Simulation summary

With HSE06 + one-dimensional multiphonon theory, we obtain for the complex formed by Bi on a lattice site and Bi on a lattice site in diamond cubic Si (net spin 0 μB at charge +2 and 1 μB at charge +1) (remark: one charge is never the lowest (negative U); the pair isn't bound at some charges; depends on the cell's size; from an extrapolated curve; other routes probably dominate; such values missed their lab check badly, and real capture can be far faster) a σ_n (direct multiphonon, 300 K, q = +2) of 1.4e-23 cm², a σ_n (direct multiphonon, 150 K, q = +2) of 2.4e-24 cm², a σ_n (direct multiphonon, 450 K, q = +2) of 7e-23 cm², an electron capture coefficient C_n at 300 K by direct multiphonon capture, initial charge state +2 of 3e-16 cm³/s and an activation energy of the electron capture cross-section near 300 K, charge state +2 of 0.08 eV.
Calculations on an Zn atom inserted into amorphous Zn₂SiO₄ (charge +2, Fermi level at mid-gap, mean over cells' lowest sites) with r²SCAN+rVV10 on r²SCAN geometries (remark: not checked against measurements; a learned potential made the glass) yield an incorporation energy with respect to bulk Zn of -1.23 eV and a solution energy relative to a free Zn atom of -2.92 eV.
With DFT-PBEsol, we obtain for a tantalum adatom on tungsten (211) a distance to the closest W atom at the energetically most favorable site of 2.52 Å, a vertical distance above the outermost atom of the clean surface, at the minimum-energy site of 1.18 Å, a Bader charge in the most favourable adsorption site of 0.30 e and an absolute value of the Hirshfeld-projected spin moment on the adatom, most stable site of 0.00 Bohr magnetons.
With r²SCAN molecular dynamics, we obtain for a recoiling O atom in InGaZnO4 (layered, Ga/Zn-ordered structure, axes b < a < c, bonded to 1 Ga and 3 In, 182-atom cell at 0 K, kicked about 3° off [-100], 28° from pointing at a bonded neighbour, on a line that passes 1.1 Å from the In atom 2.0 Å ahead, one trajectory after a recoil of 22.6 eV) (remark: may be off, as a trajectory didn't conserve energy well) a minimum In–In distance reached in the cell of 3.09 Å, a minimum In–O pair separation r_min attained in the simulation box of 1.45 Å, a minimum In–Zn pair separation r_min attained in the simulation box of 2.99 Å, a minimum O–O distance reached in the cell of 1.18 Å, a minimum O–Zn pair separation r_min attained in the simulation box of 1.60 Å and a minimum Zn–Zn distance reached in the cell of 2.90 Å.
With one-shot HSE06 on r²SCAN+rVV10 orbitals and geometries, we obtain for a freestanding (1̄11)-oriented monoclinic ZrO₂ (P21/c) thin film with a thickness of 6 cation layers (bare, doped with 2 Sm for Zr and 1 O vacancy per 44 Å² cell, dopants in the middle layers) (remark: not checked against measurements; the k-mesh can miss a band edge; 4f levels left out) an IE (higher-E_vac face) of 7.61 eV, an ionisation potential referenced to the lower of the two faces' vacuum levels of 7.09 eV, an E_EA on the high-vacuum-level side of the film of 2.94 eV, an E_vac − E_CBM on the side where the vacuum level is lower of 2.42 eV and a calculated band gap (counting any surface states) of 4.7 eV.
Calculations on Mg on Al's site next to Y on Al's site in α-Al2O3 (R-3c) (in its lowest form at each charge) with DD-r²SCAN (remark: not checked against measurements) yield a min eig(P_ij), elastic dipole tensor, q = -1, E_F − E_VBM = 0 (positive for expansion) of 19.1 eV, a median eigenvalue of P_ij for q = -1 and E_F = E_v (positive = lattice expansion) of 36.0 eV and a largest elastic dipole eigenvalue at charge -1, Fermi energy at the valence-band maximum (positive if the lattice expands) of 39.2 eV.
Calculations on an interstitial Au atom in Bi₃SbTe₆ (R3̄m, #166) (an ordered alloy) with hybrid DFT (HSE06) (remark: a lower state may be missing; spin-orbit coupling matters here, and is left out; less sure for a partly filled d or f shell; a charge may not be stable; this method missed its lab check) yield an E(+/-) - E_VBM of 0.69 eV and an E_CBM - E(+/-) of 0.03 eV.
Calculations on a substitutional Pd impurity at the Ti site in rutile TiO₂ (P4₂/mnm, #136) (net spin 0 μB at charge 0 and 1 μB at charge -1) with DFT (r2SCAN) (remark: depends on the cell's size; the host also self-traps holes; such energies were too low in their lab check) yield a vertical optical emission energy, defect to valence band, charge -1 before capture of 0.50 eV and a vertical optical transition energy for hole ionization at q = 0 of 1.96 eV.
With hybrid DFT (HSE06), we obtain for the O interstitial near the interfaces of a HfO₂/SiO₂/Si(110) gate stack (1.6 Å into the amorphous HfO2 from interface 3, the second interface of SiO2 with HfO2, bonded to 2 Hf + 1 O at charge 0, bonded to 3 Hf at charge -2) (remark: one site in one model; one charge is only metastable; the defect moves or rebonds away from this site; this method missed its lab check) an E(0/-2) − E_V, with E_V of Si of -0.51 eV, a depth of the (0/-2) transition level below the Si conduction band edge of 1.64 eV, a 0/-2 trap level above the valence band edge of amorphous HfO₂ of 2.12 eV, a depth of the (0/-2) defect level below the conduction band edge of amorphous HfO₂ of 3.43 eV, a 0/-2 trap level above the valence band edge of amorphous SiO₂ of 2.73 eV and a depth of the (0/-2) defect level below the conduction band edge of amorphous SiO₂ of 4.74 eV.
Calculations on an O atom (bonded to 3 Ga at 1.83 to 1.98 Å) (the higher in coupling of 2 such) in a-Ga-Zn-O (cation ratio Ga:Zn = 5:1) (defect-free, quenched sample 7) with LAK on r²SCAN geometries (remark: such values missed their lab check; a learned potential made the glass) yield a nuclear quadrupole coupling constant C_Q of ¹⁷O of 4.91 MHz.
Calculations on the reaction HCN* → CH* + N* on Sc/Si-terminated ScSi(010) (axes c < a < b) with harmonic transition-state theory on optB88-vdW//rev-vdW-DF2 (remark: the same calculation in rev-vdW-DF2 missed its lab check on barriers; a lower minimum than the products' lies just after the saddle) yield a lg(k_rev/s⁻¹) at 300 °C, site-normalised, unit coverages of 3.3.
With r²SCAN+rVV10, we obtain for the band of the twist of NH2 bonded to N and Ru (mixed with the bend of NH bonded to N and Ru; rock of NH2 bonded to N and Ru; one mode per cell) at the reacting site after the step O-Ru(EtCp)* + N2H4 → O-Ru(NHNH2)* + EtCpH (earlier: Ru(EtCp)(dmpd) binds at O-H and loses dmpd as Hdmpd; dmpd = 2,4-dimethylpentadienyl) on α-cristobalite SiO₂(101) surface with 4.9 single silanol groups per nm² (1.6 nm² cell) (remark: such values missed their lab check in r2SCAN+rVV10; the product may have lower forms) a harmonic normal-mode frequency of 1124 1/cm and a harmonic wavenumber after deuteration (H → D) of 821 1/cm.
Calculations on a slab model of the tetragonal HfO₂ (101) surface (P42/nmc, free-standing, 6 cation layers) (indexed on a 3.6 × 3.6 × 5.2 Å cell, bare, doped with 1 Si for Hf per 45 Å² cell, dopants in the second cation layer) with r²SCAN+rVV10 (remark: not checked against measurements) yield a layer-resolved mean bond-vector change on doping, cation layer 1 from the dopant side of 0.44 Å, a layer-resolved mean bond-vector change on doping, cation layer 2 from the dopant side of 0.34 Å, a layer-resolved mean bond-vector change on doping, cation layer 3 from the dopant side of 0.18 Å, a layer-resolved mean bond-vector change on doping, cation layer 4 from the dopant side of 0.07 Å, a layer-resolved mean bond-vector change on doping, cation layer 5 from the dopant side of 0.03 Å and a layer-resolved mean bond-vector change on doping, cation layer 6 from the dopant side of 0.02 Å.
Calculations on a ferroelectric Pca2_1 Hf₀.₅Zr₀.₅O₂(001) film sandwiched between N-terminated TiN(111) electrodes under short-circuit conditions (8 cation planes thick, ordered alloy, rock-salt TiN strained to fit the film, abrupt single-domain model, polarization counted from cubic fluorite, with 1 O added for each outermost cation at its top interface, polarized toward the top interface, planes counted from the interface that the polarization points away from) with r²SCAN+rVV10 (remark: not checked against measurements; an electrode reconstructed) yield an out-of-plane polar cation–anion displacement in cation layer 8 of 0.17 Å.
Calculations on H₂O* dissociation into OH* + H* on the Ru(0001) surface at an acac coverage of 2.5 nm⁻² (1.59 nm² cell, acac: acetylacetonate) with harmonic transition-state theory on rev-vdW-DF2 (remark: this method missed its lab check on clean surfaces' barriers; any barrier to entering the layer is left out) yield a common logarithm of the reaction probability per surface collision from the gas phase at 300 °C, layer blocking not included of -1.7.
With hybrid DFT (HSE06), we obtain for O_i near the a-Al₂O₃/bixbyite In₂O₃(001) interface (7.5 Å into the bixbyite In2O3 from interface 1, bonded to 1 In + 2 O at charge +2, bonded to 4 In at charge -2) (remark: one site in one model; not converged with the cell's size; this method missed its lab check) a U_eff = E(q+1) + E(q−1) − 2E(q) at q = +1 of 0.15 eV.